First-principles data

Within r2SCAN with spin-orbit coupling, Sc₄SbS₃ (P6₃/mmc) is found to have an E_g (r2SCAN+SOC) of 0.00 eV. CoSb2O6 (P42/mnm) (spins: c) was studied in r2SCAN with spin-orbit coupling, where its E_g (r2SCAN+SOC) equals 0.11 eV. B1 ZrC was studied in r2SCAN with spin-orbit coupling, where its E_g (r2SCAN+SOC) equals 0.00 eV.